First-principles data

Task: estimate the DFT (r2SCAN) result for the neutral Te vacancy in Ga11 K31 Te12 (P3, No. 143) (tellurium-rich environment).
Answer: formation energy 4.0 eV

Q: What does DFT (r2SCAN) give for the neutral O vacancy in As1 B1 Ca1 O5 (P2<sub>1</sub>/c, No. 14) (oxygen-rich environment)?
A: The formation energy is 2.1 eV.

Task: estimate the DFT (r2SCAN) result for the neutral C vacancy in C2 Ta1 U1 (P6<sub>3</sub>/mmc, No. 194) (carbon-rich environment).
Answer: formation energy 2.0 eV

Q: What does DFT (r2SCAN) give for the neutral N vacancy in Ba3 Ga1 N3 (P6<sub>3</sub>/m, No. 176) (nitrogen-rich environment)?
A: The formation energy is 0.9 eV.

Q: What does DFT (r2SCAN) give for the neutral Ni vacancy in Ga1 Ni2 Pd4 Si5 (Pmc2<sub>1</sub>, No. 26) (nickel-rich environment)?
A: The formation energy is 1.9 eV.

Task: estimate the r²SCAN+rVV10 result for a neutral Cd vacancy in BaCd4Al12Se9S12 (Cm) (Cd-rich).
Answer: formation energy 0.1 eV

Q: What does r²SCAN+rVV10 give for the neutral S vacancy in Pd1 S3 Th1 (Pnma, No. 62) (sulfur-rich environment)?
A: The formation energy is 2.3 eV.

Task: estimate the DFT (r2SCAN) result for the neutral Hf vacancy in Hf2 Sb1 (I4/mmm, No. 139) (hafnium-rich environment).
Answer: formation energy 1.0 eV

Task: estimate the r²SCAN+rVV10 result for the neutral In vacancy in In3 K1 Se6 Tl2 (C2/m, No. 12) (indium-rich environment).
Answer: formation energy 3.8 eV

Task: estimate the r²SCAN+rVV10 result for the neutral Bi vacancy in sodium bismuth disulfide (C2/c, No. 15) (bismuth-rich environment).
Answer: formation energy 3.6 eV

Q: What does r²SCAN+rVV10 give for a neutral Te vacancy in Ac3SbTe3 (P213) (Te-rich)?
A: The formation energy is 4.0 eV.

Task: estimate the DFT (r2SCAN) result for the neutral O vacancy in Hf1 O12 Ra4 Ta1 Zr2 (P4/mmm, No. 123) (oxygen-rich environment).
Answer: formation energy 7.1 eV

Task: estimate the DFT (r2SCAN) result for the neutral O vacancy in four-layer hexagonal barium ruthenium trioxide (oxygen-rich environment).
Answer: formation energy 3.3 eV

Task: estimate the r²SCAN+rVV10 result for the neutral Se vacancy in As2 Mg1 Se2 Sr3 Zn1 (R3m, No. 160) (selenium-rich environment).
Answer: formation energy 5.2 eV

Task: estimate the DFT (r2SCAN) result for a neutral Pt vacancy in CePt8 (I4/mmm) (Pt-rich).
Answer: formation energy 0.4 eV

Task: estimate the DFT (r2SCAN) result for the neutral O vacancy in Al1 In1 O3 (R3c, No. 161) (oxygen-rich environment).
Answer: formation energy 5.2 eV

Q: What does DFT (r2SCAN) give for the neutral Ni vacancy in Al1 Hf3 Ni1 Pd1 Pt1 Sb1 Sn1 (Cm, No. 8) (nickel-rich environment)?
A: The formation energy is 2.8 eV.

Task: estimate the DFT (r2SCAN) result for the neutral N vacancy in N9 Nb2 Ti7 (R-3m, No. 166) (nitrogen-rich environment).
Answer: formation energy 2.9 eV

Task: estimate the DFT (LDA) result for the neutral Ga vacancy in Ga1 La1 N1 (P4/nmm, No. 129) (gallium-rich environment).
Answer: formation energy 0.9 eV

Task: estimate the r²SCAN+rVV10 result for the neutral La vacancy in Ir1 La2 Te1 (R-3m, No. 166) (lanthanum-rich environment).
Answer: formation energy 4.4 eV

Task: estimate the DFT (r2SCAN) result for the neutral Sr vacancy in Ge1 O16 Sr15 (R3m, No. 160) (strontium-rich environment).
Answer: formation energy 3.2 eV

Task: estimate the DFT (r2SCAN) result for the neutral Mn vacancy in Ga4 Mn1 Ru3 (Im-3m, No. 229) (manganese-rich environment).
Answer: formation energy 0.0 eV

Q: What does DFT (r2SCAN) give for the neutral O vacancy in Ir8 K24 O33 (Amm2, No. 38) (oxygen-rich environment)?
A: The formation energy is 0.6 eV.

Task: estimate the DFT (r2SCAN) result for a neutral Mn vacancy in Mn2Co3Si8 (P4/mmm) (Mn-rich).
Answer: formation energy 0.2 eV

Task: estimate the DFT (r2SCAN) result for the neutral Cd vacancy in Al1 Cd1 Na1 P2 (P2/m, No. 10) (cadmium-rich environment).
Answer: formation energy 2.0 eV

Task: estimate the DFT (r2SCAN) result for the neutral O vacancy in Ac1 As1 Mg1 O6 Sr1 (P4/nmm, No. 129) (oxygen-rich environment).
Answer: formation energy 4.5 eV

Task: estimate the DFT (r2SCAN) result for a neutral O vacancy in Ba2HfOsO6 (Fm-3m) (O-rich).
Answer: formation energy 5.4 eV

Q: What does DFT (r2SCAN) give for the neutral N vacancy in Mo4 N6 Sc1 (P-31m, No. 162) (nitrogen-rich environment)?
A: The formation energy is 1.6 eV.

Task: estimate the DFT (r2SCAN) result for the neutral Mg vacancy in Al1 As1 Mg10 P20 Si8 (I-4, No. 82) (magnesium-rich environment).
Answer: formation energy 4.0 eV

Task: estimate the r²SCAN+rVV10 result for the neutral In vacancy in In3 Se1 Te2 (I4/mmm, No. 139) (indium-rich environment).
Answer: formation energy 0.0 eV

Task: estimate the hybrid DFT (HSE06) result for the neutral O vacancy in Ag1 Al2 Cu1 O4 (P-6m2, No. 187) (oxygen-rich environment).
Answer: formation energy 4.8 eV

Q: What does DFT (r2SCAN) give for the neutral N vacancy in Cr1 Hf2 N4 (Pbam, No. 55) (nitrogen-rich environment)?
A: The formation energy is -0.5 eV.